Computed values

| formula | space group | method | heat of formation [eV atom⁻¹] | experimental value |
|---|---|---|---|---|
| FrNp3O9 | P2/m | DFT (r2SCAN) | -3.01 | - |
| monoclinic F7LuNa3 | Cm | DFT (r2SCAN) | -3.17 | - |
| hexagonal CHfSeZr | P-6m2 | DFT (r2SCAN) | -1.35 | - |
| tetragonal Ba2InPd4Sb3 | P-4m2 | DFT (r2SCAN) | -0.85 | - |
| Sc6PtSb2 | P-62m | DFT (r2SCAN) | -0.93 | - |
| orthorhombic F11FrPa2 | Ibam | DFT (r2SCAN) | -3.92 | - |
| BaCmF5 | C2/c | DFT (r2SCAN) | -4.24 | - |
| WPt12Al3 | P4/mmm | DFT (r2SCAN) | -0.61 | - |
| Rb2Pt3CmS6 | Fmmm | r2SCAN+rVV10 | -1.13 | - |
| NASICON-type Hf2O12P3Rb | - | DFT (r2SCAN) | -3.00 | - |
| cubic AsFr2I6Rb | Fm-3m | r2SCAN+rVV10 | -1.08 | - |
| trigonal CsF6KRh | P312 | DFT (r2SCAN) | -2.41 | - |
| tetragonal SiZr3 | I4/mmm | DFT (r2SCAN) | -0.32 | SiZr3 (P42/n): formation enthalpy = -52 kcal/mol (single crystal, 298.15 K) |
| monoclinic LaNa3Nd2S6 | C2/m | r2SCAN+rVV10 | -2.10 | - |
| monoclinic Au8Ti2Zn | C2/m | DFT (r2SCAN) | -0.27 | - |
| rhombohedral Co2Ga4MnNi | R-3m | DFT (r2SCAN) | -0.19 | - |
| monoclinic Na2PuSe4Th | P2/m | r2SCAN+rVV10 | -1.76 | - |
| monoclinic GeLa6Sb2Se3 | C2/m | r2SCAN+rVV10 | -1.83 | - |
| orthorhombic SnY2Zn3 | Pmm2 | DFT (r2SCAN) | -0.53 | - |
| SrCuTeO5 | C2/c | r2SCAN+U | -1.71 | - |
| Ca2CuIrO6 | C2/m | r2SCAN+U | -1.88 | - |
| Zr3Au2Al | P4/mmm | DFT (r2SCAN) | -0.53 | - |
| triclinic Ni2PtSe4 | P-1 | DFT (r2SCAN) | -0.32 | - |
| hexagonal Co2SrZn3 | P6/mmm | DFT (r2SCAN) | 0.00 | - |
| monoclinic BaCuSr | Pm | r2SCAN+rVV10 | 0.03 | - |
| La2ScZn3 | P63/mmc | DFT (r2SCAN) | -0.27 | - |
| tetragonal InNi9Sn2 | P4/mmm | DFT (r2SCAN) | -0.10 | - |
| orthorhombic Fe6Ga6Mn | Immm | DFT (r2SCAN) | -0.15 | - |
| tetragonal La2O5Pd2 | P4_2/m | DFT (r2SCAN) | -2.40 | - |
| rhombohedral BBa2GaPd6 | R-3m | DFT (r2SCAN) | -0.59 | - |
| monoclinic C8H7NO2S | P2_1/c | r2SCAN+rVV10 | -0.10 | - |
| rhombohedral Mg4PdPt2 | R-3m | DFT (r2SCAN) | -0.77 | - |